According to PBEsol ΔSCF on r2SCAN+rVV10 geometries, a Zn atom (bonded to 2 C, and to 2 N of the surface) of intact adsorbed ZnEt2 on clean (10-10) surface of β-Si3N4 (surface coverage 0.76 nm⁻²) (remark: its lab check passed, but had no case like this; its calibration, in a metal, may not carry over; at best metastable, as a reacted form is lower) has a core-level Zn 2p3/2 binding energy (from the vacuum level of the adsorbate-free surface, calibrated to one measured line) of 1025.71 eV.
At the PBEsol ΔSCF on r2SCAN+rVV10 geometries level, a surface Zn atom (bonded to 3 O, and to S of the adsorbate; 0.2 Å above the adsorbate-free surface's top heavy atom) beside reacted EtSH (split into C2H5S (on Zn) and H (on O)) on bare (10-10) facet of hexagonal wurtzite ZnO (surface coverage 0.75 nm⁻²) (remark: its lab check passed, but had no case like this; its calibration, in a metal, may not carry over; other products may be lower) shows a core-level Zn 2p3/2 binding energy (from the vacuum level of the adsorbate-free surface, calibrated to one measured line) of 1025.99 eV.
At the HSE06 ΔSCF on r2SCAN+rVV10 geometries level, a surface Zn atom (bonded to 3 O, and to N of the adsorbate; 1.0 Å below the adsorbate-free surface's top heavy atom) beside the adsorbed product of the step Hf(NMe2)3* → Hf(NMe2)2* + NMe2* (earlier: Hf(NMe2)4 dissociates at its bond to NMe2) on bare amorphous InGaZnO4 (coverage 0.86 per nm²) (remark: its lab check passed, but had no case like this; one small patch, and a learned potential made the glass; its calibration, in a metal, may not carry over; the product may have lower forms) shows a core-level Zn 2p3/2 binding energy (from the vacuum level of the adsorbate-free surface, calibrated to one measured line) of 1027.66 eV.